Calculated properties

At the r2SCAN+rVV10 level, YSi$_2$ (10$\bar{1}$0) (P6/mmm) on ThOS (001) (P4/nmm) shows a smallest cross-interface atomic separation of 2.90 Å and an interface dipole potential of -0.453 eV.
At the DFT-r2SCAN level, tetragonal MoGe$_2$ shows a compression modulus of 177 GPa.
According to r2SCAN+rVV10 with HSE06 band edges, Cc BiScO3(010) on F-43m ZnSe(110) has a barrier height for holes going from BiScO$_3$ to ZnSe of -1.17 eV and a barrier height for electrons going from ZnSe to BiScO$_3$ of 0.0696 eV.
According to r2SCAN+rVV10, LiF (100) (Fm$\bar{3}$m) on LaOF (001) (P4/nmm) has a work of interfacial separation of 0.537 J/m^2, a smallest cross-interface atomic separation of 1.87 Å and an interface dipole potential of -1.08 eV.
According to r2SCAN with HSE06 band edges, the Lu/AlGaSb$_2$ (001) metal-semiconductor junction (remark: this method failed a lab check: a barrier's change between two contacts on one III–V crystal; this method failed a lab check: a barrier's change between two nitrides or other such compounds on Si or Ge) has a Schottky barrier Φ$_n$ of 0.176 eV and a Schottky barrier Φ$_p$ of 0.672 eV.
According to a dielectric-dependent hybrid+SOC, Sr0.5Pb0.5Hf0.5Sn0.5O3/LaAl0.25Y0.75O3 on Sr0.5Pb0.5Hf0.5Sn0.5O3(001) (remark: this method failed a lab check: barrier for electrons) has a barrier height for electrons going from Sr$_{0.5}$Pb$_{0.5}$Hf$_{0.5}$Sn$_{0.5}$O$_3$ to LaAl$_{0.25}$Y$_{0.75}$O$_3$ of 1.91 eV.
At the r2SCAN+rVV10 level, Sr$_3$BiN (110) (Pm$\bar{3}$m) on AgI (110) (F$\bar{4}$3m) shows a work of interfacial separation of 1.07 J/m^2, a smallest cross-interface atomic separation of 2.10 Å and an interface dipole potential of -1.93 eV.
At the r2SCAN+rVV10 level, the rock salt-structured NbN (110)/Cu (111) interface shows an equilibrium interfacial distance d$_0$ of 2.16 Å.
At the a dielectric-dependent hybrid+SOC level, a β-Al$_{0.75}$In$_{0.25}$GaO$_3$/β-AlIn$_{0.5}$Ga$_{0.5}$O$_3$ heterostructure, pseudomorphic on β-Ga$_2$O$_3$(010) (remark: this method failed a lab check: barrier for holes) shows a barrier height for holes going from β-Al$_{0.75}$In$_{0.25}$GaO$_3$ to β-AlIn$_{0.5}$Ga$_{0.5}$O$_3$ of 0.0659 eV.
According to r2SCAN+rVV10, the orthorhombic perovskite-structured NaTaO$_3$ (001)/Sb (0001) interface (remark: this method failed a lab check: a work of adhesion's change between two substrates) has a work of separation (WoS) of 0.300 J/m^2, a work of adhesion W$_{ad}$ (at most 2γ_metal) of 0.295 J/m^2 and a Young contact angle θ$_Y$ of 91.0 °.
At the r2SCAN+rVV10 with HSE06 band edges level, GaAs (111)A (F$\bar{4}$3m) covered by La$_2$O$_3$ (0001) (P$\bar{3}$m1), lattice match 2 shows a barrier height for holes going from La$_2$O$_3$ to GaAs of -3.14 eV and a barrier height for electrons going from GaAs to La$_2$O$_3$ of 0.832 eV.
According to r2SCAN+rVV10 with HSE06 band edges, CdI2 on Cu2WS4 has a barrier height for electrons going from Cu$_2$WS$_4$ to CdI$_2$ of 0.325 eV.
According to r2SCAN+rVV10, YRh$_2$ (110) (Fd$\bar{3}$m) on CdTe (110) (F$\bar{4}$3m) (remark: this method failed a lab check: work of separation) has a work of interfacial separation of 1.84 J/m^2.
At the r2SCAN+rVV10 with HSE06 band edges level, Ge (111) (Fd$\bar{3}$m) covered by ZrGeO$_4$ (001) (I4$_1$/a) shows a barrier height for holes going from ZrGeO$_4$ to Ge of -4.06 eV and a barrier height for electrons going from Ge to ZrGeO$_4$ of 1.09 eV.
At the r2SCAN+rVV10 level, Fd-3m C(110) on P3221 SiO2(10-11), fit 2 shows a smallest cross-interface atomic separation of 1.37 Å.
According to r2SCAN+rVV10, HfSiO$_4$ (100) (I4$_1$/amd) on ZrSiO$_4$ (100) (I4$_1$/amd) has a work of interfacial separation of 2.67 J/m^2, a smallest cross-interface atomic separation of 2.11 Å and an interface dipole potential of 0.0359 eV.
At the r2SCAN+rVV10 level, the X1 oxyorthosilicate-structured La$_2$SiO$_5$ (100)/Bi (0001) interface shows an equilibrium interfacial distance d$_0$ of 2.82 Å.
According to r2SCAN+rVV10 with HSE06 band edges, Fm-3m NaCl(100) on Cmc21 Cs2Se3(010) has a barrier height for holes going from NaCl to Cs$_2$Se$_3$ of -3.10 eV and a barrier height for electrons going from Cs$_2$Se$_3$ to NaCl of 1.94 eV.
At the r2SCAN+rVV10 level, Im-3m Nb(110) on I-42d CuGaS2(101) shows a smallest cross-interface atomic separation of 2.43 Å and an interface dipole potential of 0.111 eV.
At the r2SCAN+rVV10 with HSE06 band edges level, Ag$_2$GeS$_3$ (010) (Cmc2$_1$) covered by WSe$_2$ (0001) (P6$_3$/mmc) shows a barrier height for holes going from WSe$_2$ to Ag$_2$GeS$_3$ of 0.928 eV and a barrier height for electrons going from Ag$_2$GeS$_3$ to WSe$_2$ of 0.723 eV.
According to r2SCAN+rVV10, F-43m CuCl(110) on Fm-3m ZrO2(110), fit 2 has a work of interfacial separation of 0.652 J/m^2, a smallest cross-interface atomic separation of 1.94 Å and an interface dipole potential of 1.73 eV.
At the r2SCAN+rVV10 with HSE06 band edges level, the rock salt-structured NaF (001)/Mg (0001) interface shows a Schottky barrier Φ$_n$ of 2.59 eV.
According to r2SCAN+rVV10 with HSE06 band edges, TiSe$_2$ (0001) (P$\bar{3}$m1) on an AlGaN$_2$ (010) (Pmc2$_1$) [wurtzite (10-10)] substrate (remark: this method failed a lab check: a barrier's change between two metals on one substrate) has a Schottky barrier Φ$_n$ of 2.95 eV and a Schottky barrier Φ$_p$ of 1.44 eV.
At the r2SCAN+rVV10 level, LaAlO$_3$ (110) (Pm$\bar{3}$m) on Si (100) (Fd$\bar{3}$m), lattice match 3 shows a work of interfacial separation of 1.58 J/m^2, a smallest cross-interface atomic separation of 1.71 Å and an interface dipole potential of -1.24 eV.